Calculated properties

DFT-PBEsol run on Ge2Sn5Si (Cmm2), -1.5% biaxial strain in the (001) plane (remark: without LO-TO splitting) finished: top optical phonon = 343 cm⁻¹
DFT-r2SCAN run on intermetallic NbAg4 (I4/m) finished: density of states within about 0.4 eV of the Fermi level = 0.769 states/eV per atom, highest zone-centre vibration of the computed cell = 180.3 cm⁻¹
DFT-r2SCAN run on Ga5AlN2P4 (P3m1), -0.8% biaxial strain in the (11-20) plane finished: energy relative to the unstrained cell = 1.396 meV/atom, mean in-plane stress, positive in tension = -1.722 GPa
PET-MAD-S 1.6 (machine-learned potential) run on W5GeSi4 (P4/mmm) finished: energy of formation = 0.12 eV per atom
DFT-r2SCAN run on α-SnS (Pnma), -2.4% biaxial strain in the (010) plane (remark: without LO-TO splitting) finished: top optical phonon = 296 cm⁻¹
DFT-PBEsol run on BiTeS (C2/m) (remark: without LO-TO splitting) finished: top optical phonon = 187 cm⁻¹
DFT-r2SCAN run on InGaAs2 (Pmm2) finished: energy of formation = 0.04 eV per atom
DFT-HSE06 run on Ba2TlSbO6 (I4/m) (remark: doubtful) finished: hole mass (harmonic mean over directions) = 1.536 m_e
PET-OMat-S (machine-learned potential) run on HgCd3Se2Te2 (Cmm2) finished: lowest optical phonon at the zone centre (negative if imaginary) = 20.41 cm⁻¹, mean lattice thermal conductivity at 300 K = 1.546 W/(m K), mean lattice thermal conductivity at 300 K with a single isotope of each element = 1.554 W/(m K)
HISS+SOC run on vanadium molybdenum boride VMo2B2 (P4/mbm) finished: volume = 10.5 Å³ per atom
DFT-r2SCAN run on Li2CdCl2Br2 (Cmmm) (remark: without LO-TO splitting) finished: top optical phonon = 299 cm⁻¹
optB86b-vdW run on hafnium zirconium oxide HfZr3O8 (P2/m) (remark: doubtful) finished: mean electron mass = 0.85 electron masses
SevenNet-l3i5 (machine-learned potential) run on dihafnium sulfide (Hf2S) (P63/mmc), +2.4% uniaxial strain along [11-20] finished: volume = 19.7 Å³ per atom
DFT-PBEsol run on alpha-bismuth ferrite, +2% biaxial strain in the (10-10) plane, other dimensions held finished: largest spin moment on one atom = 3.567 μB, energy relative to the unstrained cell = 6.818 meV/atom, mean in-plane stress, positive in tension = 4.252 GPa [measured: unstrained BiFeO3 (perovskite, R3c): ordered moment = 3.7 μB (for Fe, neutron diffraction)]
r2SCAN+rVV10 run on CaZr2TeO8 (Cmmm), +3% biaxial strain in the (001) plane, other dimensions held finished: calculated band gap = 2.41 eV
DFT-PBEsol run on barium aluminum niobate (Ba2AlNbO6) (Fm-3m) finished: energy of formation = -3.11 eV per atom